First-principles data

compound & symmetry & case & theory & remark & result \\
\hline
β-Si$_{3}$N$_{4}$(0001) with OH and NH coverages of 6.0 and 6.0 nm⁻² & - & etch step (*N)2(*NH)SiF + HF(g) + NH3(g) → (*N)(*NH)SiF2 + *NH + NH3(g) (HF breaking the Si-N back bond (to *N), with NH3 as the proton's relay), simulation box with 1.50 nm² in-plane area & r²SCAN+rVV10 & one edge is a state of the slab's back; the surface is metastable, as it has a lower form & calculated band gap of the thin slab before the reaction step, including surface states 4.62 eV; calculated electronic band gap of the thin slab model at the end of the step, including surface states, with any evolved gas removed 4.64 eV \\
InGaZnO$_{4}$ (amorphous, quench rate = 3 K/ps) & - & Zn atom (bonded to 4 O; 2.87 Å from the defect) at an O vacancy holding two H (charge 0; as two H on metals; the missing O was bonded to 2 In, 1 Ga and 1 Zn; nearest metals Ga at 1.7 Å, Zn at 2.0 Å, In at 2.2 Å, In at 2.6 Å and Zn at 3.3 Å) & HSE06 on r²SCAN geometries & such values missed their lab check; a learned potential made the glass & ⁶⁷Zn quadrupole coupling C_Q (eQV_zz/h) 17.7 MHz \\
polar orthorhombic (Pca21) ZrO2 with La on 3.12% of the cation sites, Ga on 3.12% of the cation sites and compensating vacancies on 1.56% of the O sites & - & stress-free, one quasi-random Zr30LaGaO63 cell & r²SCAN+rVV10 & - & effective coordination number of oxygen 3.3; average bond length of O 2.139 Å \\
an O vacancy in a stack of amorphous SiO2 between W(110) electrodes with 1.8 more O per nm² & - & 1.7 Å from the electrode's outer plane at interface 2, at a site bonded to 1 Si + 2 W, 8.8×10¹³ per cm² & LAK & one site in one model; includes a wider rearrangement of the stack; not checked against measurements & formation energy with E$_{F}$ at the electrode Fermi level, relative to O$_{2}$ molecules 4.20 eV; scavenging energy for moving this site's O to an interstitial site inside the electrode (negative = favourable) 4.91 eV; energy change on moving this site's O atom to the closer interface (negative if energetically favorable) 0.14 eV \\
SiO$_{2}$ (amorphous, 4.1 surface OH per nm²) & - & Al atom (bonded to H and 2 C, and to O of the surface) of intact adsorbed AlHMe2, at a coverage of 0.69/nm² & HSE06 ΔSCF on r²SCAN+rVV10 geometries & its lab check passed, but had no case like this; one small patch, and a learned potential made the glass; the surface is metastable, as it has a lower form; its calibration, in a metal, may not carry over; at best metastable, as a reacted form is lower & binding energy E$_{b}$ of the aluminum 2p3/2 level with respect to the vacuum level of the surface without adsorbates (calibrated to one measured line) 78.12 eV \\
a free-standing (110) film of 4 cation layers cut from rutile (P42/mnm) TiO2 & - & in-plane lattice relaxed, with areas as cut, bare & r²SCAN+rVV10 & not checked against measurements & lower principal in-plane strain from the bulk's lattice (positive if tensile) -0.79 %; higher principal in-plane strain from the bulk's lattice (positive if tensile) -0.33 %; energy gained by relaxing the in-plane lattice 3.9 meV per cation \\
amorphous In-Zn-O with In:Zn = 1:5 & - & In atom (bonded to 5 O; 3.35 Å from the defect) at an O vacancy (charge 0; the missing O was bonded to 4 Zn; nearest metals Zn at 1.5 Å, Zn at 1.8 Å, Zn at 2.0 Å, Zn at 2.4 Å and Zn at 3.2 Å) & DFT (r2SCAN) & not checked against measurements; a learned potential made the glass; with the core hole its sign may differ & initial-state chemical shift of the In 1s binding energy from its mean in the defect-free film 0.46 eV; initial-state ΔBE(In 1s) vs. the same atom without the defect 0.01 eV \\
bare Ru(0001) slab & - & surface Ru atom (bonded to 9 Ru, and to Al of the adsorbate; level with the adsorbate-free surface's top heavy atom; one of 2 alike) beside reacted AlHMe2 (split into CH4Al (on Ru) and CH3 (on Ru)), at a coverage of 0.99/nm² & PBEsol ΔSCF on r²SCAN+rVV10 geometries & its lab check passed, but had no case like this; other products may be lower & Ru 3d5/2 XPS peak position on a Fermi-referenced binding-energy scale calibrated with one measured line 279.56 eV; ruthenium 3d5/2 core-electron binding energy shift (ΔCEBE) from the same level in the substrate -0.43 eV \\
AlMe3 adsorbed on θ-TaN(0001), with a full layer of NH in the places of the next N & - & coverage 1.12 per nm², intact & r²SCAN+rVV10 & not checked against measurements; an idealized termination & adsorption energy with respect to half a free trimethylaluminium dimer -0.34 eV \\
dissociation of star-shaped C4* into CCC* and C* on Rh(111) & - & star-C4: three bare carbon atoms around a fourth & harmonic transition-state theory on RPBE//rev-vdW-DF2 & - & log10 of the forward rate constant in s⁻¹ at 200 °C 6.3; log10 of the forward rate constant in s⁻¹ at 300 °C 7.5; log10 of the forward rate constant in s⁻¹ at 400 °C 8.4; log10 of the reverse rate constant in s⁻¹ at 300 °C, per site at unit coverages 1.6 \\
free-standing β-Ga$_{2}$O$_{3}$ (010) slab (C2/m phase) with 7 cation layers & - & Miller indices referred to a 12.2 × 3.0 × 5.8 Å cell, clean surface & r²SCAN+rVV10 & not checked against measurements; it may have no barrier to the lower form; only metastable & average bond length d$_{avg}$ in cation layer 7 counted from the side where the vacuum level is higher 1.830 Å \\
hydroxylated monoclinic ZrO$_{2}$(001) with 7.5 bridging OH/nm² & - & reaction O-H* + Zr(NEtMe)4 → O-Zr(NEtMe)3* + HNEtMe (first ligand exchange), slab model with a 1.07 nm² lateral cell & RPBE//r²SCAN+rVV10 & r2SCAN+rVV10 missed its lab check on barriers & max(E$_{j}$ − E$_{i}$) over all states i and later states j of the reaction path, including the desorbed state 1.69 eV \\
amorphous In-Ga-Zn oxide (In:Ga:Zn = 3:1:2) & - & In atom (bonded to 5 O; 3.86 Å from the defect) at an O vacancy holding two H (charge +2; as one H on metal and a hydroxyl; the missing O was bonded to 2 In and 1 Ga; nearest metals In at 2.1 Å, In at 2.4 Å, Ga at 2.4 Å, Ga at 3.2 Å and Zn at 3.5 Å) & HSE06 on r²SCAN geometries & such values missed their lab check, which had only other elements; a learned potential made the glass & quadrupole coupling constant C_Q of ¹¹⁵In 159 MHz \\
amorphous Ga-Zn oxide (Ga:Zn = 1:5) & - & Zn atom (neighbours O at 1.97, 2.03 and 2.30 Å; H at 1.56 Å; nearest metal Zn at 2.70 Å; 1.56 Å from the defect) at interstitial H (charge -1; as H on metal; nearest metals Zn at 1.6 Å, Zn at 2.7 Å, Zn at 2.8 Å, Zn at 3.0 Å and Zn at 3.2 Å) & r²SCAN ΔSCF & not checked against measurements; a learned potential made the glass; usually not the lowest form at this charge; includes a lasting rearrangement of the glass; without the cell's charged background, about 0.2 eV higher per unit of positive charge & Zn 2p binding energy relative to the average for zinc in the defect-free film 0.34 eV \\
amorphous In-Ga-Zn oxide (In:Ga:Zn = 2:1:1) & - & In atom (neighbours O at 2.06, 2.11, 2.12 and 2.24 Å; H at 1.81 Å; nearest metal Ga at 3.04 Å; 1.81 Å from the defect) at an O vacancy holding two H (charge +2; as one H on metal and a hydroxyl; the missing O was bonded to 3 In; nearest metals In at 1.9 Å, In at 2.1 Å, In at 2.3 Å, In at 3.1 Å and Ga at 3.3 Å) & LAK ΔSCF on r²SCAN geometries & not checked against measurements; a learned potential made the glass; without the cell's charged background, about 0.2 eV higher per unit of positive charge & In 3d binding energy relative to the average for indium in the defect-free film 0.33 eV \\
hydrogen-terminated Si$_{0.5}$Ge$_{0.5}$ (100)-(2×1) with singly capped dimer atoms, modified by adding 3.3 × 10¹⁴ cm⁻² of HF & - & recoil ejection of SiF3 from the surface, COM kick to SiF$_{3}$ along the outward normal, 1 Si-Ge bond to slab, group's Si at depth 1.40 Å from topmost atom, A$_{cell}$ = 1.22 nm², T = 0 K & RPBE on r²SCAN geometries & not checked against measurements & energy to remove a neutral SiF$_{3}$ fragment to infinity without any relaxation 2.53 eV \\
diamond cubic elemental silicon & - & substitutional tellurium (TeSi), charge state +1, total spin 1/2, approximate point group Td (-43m) & hybrid DFT (HSE06) & probably depends on the cell's size; sensitive to the k-mesh & total spin population on the Si atoms 0.98 electrons; total spin population on the Te atoms 0.01 electrons \\
the reactant complex of the gas-phase abstraction RhCl(PF3)2 + SiCl3 → Rh(PF3)2 + SiCl4 & - & doublet & ωB97M-V//ωB97X-D3(BJ) & not checked against measurements & ΔH(298 K) relative to separated reactants -195.0 kJ mol⁻¹ \\
amorphous Ga-Zn oxide (Ga:Zn = 5:1) & - & O atom (bonded to 2 Ga and 1 Zn; 2.85 Å from the defect) at interstitial H (charge -1; as a hydroxyl; nearest metals Ga at 2.6 Å, Zn at 2.7 Å, Ga at 3.1 Å, Ga at 3.2 Å and Ga at 3.3 Å) & HSE06 on r²SCAN geometries & such values missed their lab check; a learned potential made the glass; metals trap two of the electrons, and in HSE06 such forms are almost never as stable as charge +1; includes a lasting rearrangement of the glass & ¹⁷O NMR quadrupolar coupling parameter C_Q 6.78 MHz \\
amorphous In-Zn oxide (In:Zn = 5:1) & - & In atom (bonded to 5 O at 2.04 to 2.18 Å), defect-free, quenched sample 1 & r²SCAN with semicore states & such values missed their lab check, which had only other elements; a learned potential made the glass & quadrupole coupling constant C_Q of ¹¹⁵In -242 MHz \\
the gas-phase dissociative electron attachment e⁻ + MoO2Cl(NH2) → MoO2(NH2) + Cl⁻ & - & - & CCSD(T)//ωB97X-D3(BJ) & not checked against measurements; some of this molecule's thresholds have a large triples correction & thermochemical threshold at 0 K 0.74 eV \\
the reaction W((CH3)3CN)(N(CH3)2)* → W((CH3)3CN)* + N(CH3)2* on Si-terminated tetragonal WSi2(112) & - & - & rev-vdW-DF2 & - & W-N bond length in the transition state (breaking bond) 3.10 Å; magnitude of the TS imaginary frequency with the slab atoms held fixed 20 cm-1; net adsorbate charge at the transition state from Bader analysis -0.41 e; ZPE difference between transition state and initial state -0.04 eV \\
orthorhombic NiSi (nickel monosilicide) & Pnma, No. 62 & suspended (010)-oriented film, 1.84 nm in thickness,, at 300 K, for charge transport in the [001] direction in a slab of 11 atomic planes & DFT (r2SCAN) & not checked against measurements & ballistic conductance per unit width 10.4 G₀/nm; area-specific ballistic conductance G$_{bal}$/A 0.440 ×10¹⁵ S/m²; ballistic conductance per unit area normalised by its bulk value 0.876; relative conductivity σ/σ$_{bulk}$ (constant-τ approximation, same τ for both) 0.606 \\
gas-phase reaction TeH(NEtMe) → Te + HNEtMe & - & - & PBE0-D3(BJ) & not checked against measurements; spin-orbit coupling is treated only roughly & ΔH$_{rxn}$ at 298 K 57.0 kJ mol⁻¹; ΔS(298 K, 1 bar) for the reaction 125 J/(mol K) \\